Computed values

At the r2SCAN molecular dynamics level, the recoil ejection of HF from the surface of β-Si3N4(0001):NH2,NH (6.0 and 6.0 nm⁻²) with 1.3 nm⁻² HF then added (1.511 eV recoil of HF as a whole along the outward surface normal, no covalent bonds to the surface, F 0.94 Å below the highest atom, 1.50 nm² cell, 0 K, single trajectory) (remark: may be off, as the trajectory didn't conserve energy well) shows a net restoring force F acting on the recoiling HF at 14.8 fs of 0.63 eV/Å, a net restoring force F acting on the recoiling HF at 29.8 fs of 0.48 eV/Å, a net restoring force F acting on the recoiling HF at 46.3 fs of 0.46 eV/Å, a net restoring force F acting on the recoiling HF at 65.78 fs of 0.28 eV/Å, a net restoring force F acting on the recoiling HF at 88.13 fs of 0.15 eV/Å and a net restoring force F acting on the recoiling HF at 113.03 fs of 0.10 eV/Å.